Q: What does r2SCAN+rVV10 give for Li2SiTeO6 (C2221)?
A: The D_calc is 4.43 g cm⁻³ and the cohesive energy Ec is 4.87 eV per atom.

Task: estimate the DFT (PBE) result for EuMgS2 (R-3m).
Answer: D_calc 4.62 g cm⁻³, decomposition energy (negative if stable) 76 meV per atom, cohesive energy Ec 4.13 eV per atom and N(EF) 0.24 per eV per atom

Q: What does DFT (PBEsol) give for Ta2VPt (Ama2)?
A: The D_calc is 15.93 g cm⁻³ and the N(EF) is 1.36 per eV per atom.

Q: What does DFT (r2SCAN) give for Ag3NbTe4 (P-43m)?
A: The D_calc is 5.80 g cm⁻³ and the cohesive energy Ec is 3.32 eV per atom.